According to HSE06+D3(BJ), monoclinic Mo3 S7 Se1 W1 (space group Cm) (remark: doubtful: it includes the strain energy of another functional's geometry) has a formation energy referenced to the Imm2 phases of Mo<sub>3</sub>WS<sub>8</sub> and Mo<sub>3</sub>WSe<sub>8</sub> of -0.391 meV atom⁻¹. According to r2SCAN+D3(BJ)-ATM, monoclinic Mo3 S4 Se4 W1 (space group Cm) (remark: doubtful: it includes the strain energy of another functional's geometry) has a formation energy referenced to the Imm2 phases of Mo<sub>3</sub>WS<sub>8</sub> and Mo<sub>3</sub>WSe<sub>8</sub> of -0.087 meV atom⁻¹.